Simulation summary

compound; space group; theory; result
Li₄CoTiO₆; C2, no. 5; r2SCAN+U; net moment 0.0 μB per atom
Cs₂AsCl₅; Cmcm, no. 63; r2SCAN+rVV10; computed least direct gap 3.00 eV
skutterudite rhodium triarsenide; -; DFT-r2SCAN; energy of formation -0.5 eV per atom
La₂MnGeO₆; Pn3̄, no. 201; r2SCAN+U; net moment 0.0 μB per atom